Simulation summary

rhombohedral Cs2B12Br12 (R-3, No. 148) was studied in at 0 K, the Pockels tensor, where its maximum rij^S equals 0.00 pm/V, its clamped n³r/ε in the optimal direction (ε parallel to the applied field) equals 0.00 pm/V and its largest product of refractive index cubed and clamped Pockels coefficient equals 0.00 pm/V.

Within r²SCAN, cubic Ca3AsCl3 (Pm-3m, No. 221) (gap: G0W0, wavelength: 589, thickness: 500) is found to have a calculated Kane energy EP of the lowest direct interband transition of 2.16 eV.

In experiments on HgBr2 (Cmc21), the band gap is 3.5 eV (end member of Hg(BrxI1-x)2). tetragonal mercuric bromide (I-42d, No. 122) was studied in HSE06+D3, where its calculated band-gap energy equals 2.63 eV.

In the lab, CdSe (P63mc) shows a density of 5.74 g/cm³ (300 K) and a cohesive energy of 484 kJ/mol (heats of formation). cubic cadmium selenide (Fm-3m, No. 225) was studied in r²SCAN, where its density ρ equals 6.92 g/cc, its energy above the convex hull of competing phases equals 104 meV atom⁻¹ and its cohesive energy per atom equals 2.46 eV atom⁻¹.